Computed values

Formula, Space group, Case, Theory, Curie temperature from exchange parameters fitted to energies of magnetic configurations [K]
SrNiO2, "Fd-3m, No. 227", transition: Curie, "r²SCAN+U fit to orders, Monte Carlo", 31
CrSeBr, "Pmmn, No. 59", transition: Curie, "r²SCAN+rVV10 fit to orders, Monte Carlo", 195